Li3H3As2 (space group Pm) by PBEsol → m_h* (harmonic average over directions) 0.540 m_0